Calculated properties

With r²SCAN, we obtain for ordered W₀.₇₅Mo₀.₂₅O₃ (Cm) (uniaxially strained by +2.4% along [100], zero transverse strain) (remark: doubtful) a hole effective mass (harmonic mean over directions) of 1.776 m_e and an energy difference ΔE with respect to the unstrained lattice of 5.551 meV/atom. Experimentally, unstrained Se (trigonal, P3121) has a hole mass of 1.4 m_e (density-of-states). With rVV10, we obtain for trigonal Se (P3221) (-2.25% uniaxial strain along [11-20]) a hole effective mass (harmonic mean over directions) of 0.300 m_e, an energy difference ΔE with respect to the unstrained lattice of 0.992 meV/atom and an applied uniaxial stress (σ > 0 for tension) of -0.505 GPa. With GLLB-SC, we obtain for Sc₂AlN₃ (C2/m) (uniaxial strain ∥ [100]: -4.5%) a hole effective mass (harmonic mean over directions) of 0.482 m_e. With r²SCAN, we obtain for ordered GaP₀.₇₅As₀.₂₅ (Amm2) (1.5 GPa) a hole effective mass (harmonic mean over directions) of 0.206 m_e. Calculations on cubic strontium titanium trioxide with DFT-LDA (remark: doubtful) yield a hole effective mass (harmonic mean over directions) of 1.154 m_e. Calculations on AuSbS₂ (C2/c) with GGA-PBE yield a hole effective mass (harmonic mean over directions) of 1.306 m_e. Calculations on LaAsS₃ (P2₁/m) with AM05 yield a hole effective mass (harmonic mean over directions) of 0.681 m_e. With GFN1-xTB (tight binding), we obtain for GaB₅N₄P₂ (Amm2) (remark: doubtful) a hole effective mass (harmonic mean over directions) of 0.465 m_e.